compound	symmetry	case	theory	calculated bandgap [eV]
La2PdCuGe2	P-6m2	-	r²SCAN+SOC	0.00
SrNiO3	Pnma	(001) surface, 8.0 Å film	HSE	0.00
Fe4PtNi	-	(110)-oriented slab, slab thickness of about 8 Å, indexed in the ordered cell, Fe atoms nearest the surface replaced with Ru	HSE	0.00
Sc2CoSiGe (010) surface	C2/m	3.9 Å thick layer	LDA	0.00
RhPoBr	C2/m	sheet, 2 layers	LDA	0.67
KInSe (110) surface	Cmcm	11.8 Å thick layer	optB88-vdW	0.26
IrRh3Cu3	P63/m	(0001) surface, 6.5 Å film	optB88-vdW	0.00
LaIr4Ge6	-	(001)-oriented slab, ~9 Å thick, indexed on the ordered crystal's axes	rev-vdW-DF2	0.00